r2SCAN+SOC run on Pd3AuSb8 (R-3), (0001) surface, 7.5 Å film (remark: doubtful: it includes the strain energy of another functional's geometry) finished: γ_surf = 0.94 J/m2
LDA run on CrB (Cmcm), (100) surface, 5.8 Å film (remark: doubtful: it includes the strain energy of another functional's geometry) finished: γ_surf = 4.94 J/m2
HISS run on CuZnBi (110) (F-43m), 8.7 Å film (remark: doubtful: it includes the strain energy of another functional's geometry) finished: γ_surf = 0.33 J/m2
HISS run on AgP3O8 (110) (C2/m), 12.3 Å film (remark: doubtful: it includes the strain energy of another functional's geometry) finished: γ_surf = 1.49 J/m2
r2SCAN+rVV10 run on Ru2NiAl3 (101) (P4/mmm), 8.4 Å film finished: γ_surf = 2.94 J/m2
TM run on MgZrN2 (101) (I41/amd), 4.0 Å film (remark: doubtful: it includes the strain energy of another functional's geometry) finished: γ_surf = 1.65 J/m2
HSE12s run on K2NaNbO4 (100) (I-4), 14.3 Å film (remark: doubtful: it includes the strain energy of another functional's geometry) finished: γ_surf = 0.43 J/m2
HSE06 run on GaSnBi (100) (I4mm), 12.0 Å film (remark: doubtful: it includes the strain energy of another functional's geometry) finished: γ_surf = 0.34 J/m2